Computed values

Task: estimate the DFT (LDA) result for rutile-type TiO2 with 2 substitutional Al on the Ti sublattice and 1 vacancy on the O sublattice per 8-formula-unit cell (most stable candidate in the search, -1% biaxially strained (101) layer with P1 symmetry) (remark: not checked against measurements).
Answer: calculated band gap 2.16 eV

Q: What does rev-vdW-DF2//r2SCAN+rVV10 give for H-terminated Si(110) (one H per top Si atom) with 9.6 H per nm² replaced by Br (lateral cell area of 1.25 nm²) (remark: a rebuilt layer, which a real surface needn't reach; r2SCAN+rVV10 missed its lab check on level shifts)?
A: The shift of the vacuum level from the unmodified surface (against the potential deep in the slab) is 0.92 eV.

Task: estimate the transition-state theory on CCSD(T)//PBE0-D3(BJ) result for the gas-phase reaction BMe3 + H2S → BMe2(SH) + CH4 (remark: not checked against measurements; the barrier from the reactants' complex may be much higher).
Answer: log10 of the rate per molecule in s⁻¹ under 100 Pa of the co-reactant (200 °C) -8.8, log10 of the rate per molecule in s⁻¹ under 100 Pa of the co-reactant (300 °C) -6.8 and log10 of the rate per molecule in s⁻¹ under 100 Pa of the co-reactant (400 °C) -5.4

Task: estimate the ωB97M-V//PBE0-D3(BJ) result for the gas-phase reaction Fe(CO)4(thf) → Fe(CO)3(thf) + CO (thf: tetrahydrofuran) (remark: this method missed its lab check; unsure, as CCSD(T) disagrees; a ground state's spin is unsure).
Answer: bond dissociation enthalpy at 298 K 93.9 kJ/mol, Gibbs energy of reaction at 298 K and 1 bar 36 kJ/mol, Gibbs energy of reaction at 500 K and 1 bar -2 kJ/mol and Gibbs energy of reaction at 700 K and 1 bar -40 kJ/mol